A Ga atom (bonded to 4 O at 1.82 to 1.89 Å) (the 4th highest in coupling of 5 such) in In-Ga-O in the amorphous phase (In:Ga at. ratio 1:5) (defect-free, melt-quenched sample 6) was studied in r2SCAN with semicore states (remark: such values missed their lab check; a learned potential made the glass), where its nuclear quadrupole coupling constant C_Q of ⁷¹Ga equals -16.9 MHz.

Within HSE06 on r2SCAN geometries, a Ga atom (bonded to 4 O; 2.35 Å from the defect) at an O vacancy (charge +2; the missing O was bonded to 2 Ga and 1 Zn; nearest metals Zn at 2.0 Å, Ga at 2.4 Å, Ga at 3.0 Å, Zn at 3.5 Å and In at 3.6 Å) in amorphous In-Ga-Zn oxide (In:Ga:Zn = 1:4:1) (remark: such values missed their lab check; a learned potential made the glass) is found to have a nuclear quadrupole coupling constant C_Q of ⁷¹Ga of 35.4 MHz.

A Ga atom (with a share of the trapped electrons; neighbours O at 1.82, 1.88 and 1.90 Å; nearest metal In at 2.58 Å; 1.65 Å from the defect) at an O vacancy with one H 3.6 Å away (charge -1; as H on metal; the missing O was bonded to 1 In and 2 Ga; the metals nearest to the vacant site are In at 1.5 Å, Ga at 1.7 Å, In at 2.5 Å, Ga at 3.0 Å and Ga at 3.3 Å) in In-Ga-O in the amorphous phase (In:Ga at. ratio 1:2) was studied in r2SCAN (remark: such values missed their lab check; a learned potential made the glass; metals trap two of the electrons, and in HSE06 such forms are almost never as stable as charge +1), where its nuclear quadrupole coupling constant C_Q of ⁷¹Ga equals -21.7 MHz and its ηQ equals 0.30.

A Ga atom (bonded to 5 O; to 4 O without the defect; 2.81 Å from the defect) at interstitial H (charge +1; as a hydroxyl; nearest metals Ga at 2.3 Å, Ga at 2.8 Å, Ga at 2.9 Å, Zn at 2.9 Å and Ga at 3.1 Å) in Ga-Zn-O in the amorphous phase (Ga:Zn at. ratio 5:1) was studied in LAK on r2SCAN geometries (remark: such values missed their lab check; a learned potential made the glass), where its nuclear quadrupole coupling constant C_Q of ⁷¹Ga equals -34.5 MHz.

A Ga atom (bonded to 4 O; 3.43 Å from the defect) at an O vacancy (charge 0; the missing O was bonded to 3 Ga; nearest metals Ga at 1.5 Å, Ga at 1.6 Å, Ga at 2.4 Å, In at 3.4 Å and Ga at 3.4 Å) in In-Ga-O in the amorphous phase (In:Ga at. ratio 1:1) was studied in LAK on r2SCAN geometries (remark: such values missed their lab check; a learned potential made the glass), where its nuclear quadrupole coupling constant C_Q of ⁷¹Ga equals 14.8 MHz.

A Ga atom (neighbours O at 1.80, 1.87, 1.87 and 1.88 Å; nearest metal In at 3.09 Å; 2.67 Å from the defect) at interstitial H (charge +1; as a hydroxyl; nearest metals In at 2.6 Å, Ga at 2.7 Å, In at 2.7 Å, In at 3.3 Å and In at 3.4 Å) in amorphous oxide with a metal composition of In:Ga:Zn = 10:1:1 was studied in HSE06 on r2SCAN geometries (remark: such values missed their lab check; a learned potential made the glass; includes a lasting rearrangement of the glass), where its nuclear quadrupole coupling constant C_Q of ⁷¹Ga equals 24.5 MHz and its ηQ equals 0.83.

A Ga atom (bonded to 4 O; 3.60 Å from the defect) at an O vacancy (charge +2; the missing O was bonded to 3 Ga; nearest metals Ga at 1.9 Å, Ga at 2.2 Å, Ga at 2.9 Å, Ga at 3.0 Å and Ga at 3.2 Å) in Ga2O3 (amorphous) was studied in HSE06 on r2SCAN geometries (remark: such values missed their lab check; a learned potential made the glass; includes a lasting rearrangement of the glass), where its nuclear quadrupole coupling constant C_Q of ⁷¹Ga equals 11.8 MHz.

Within r2SCAN with semicore states, a Ga atom (bonded to 5 O at 1.82 to 2.13 Å) in In-Ga-O in the amorphous phase (In:Ga at. ratio 2:1) (defect-free, melt-quenched sample 8) (remark: such values missed their lab check; a learned potential made the glass) is found to have a nuclear quadrupole coupling constant C_Q of ⁷¹Ga of -24.6 MHz.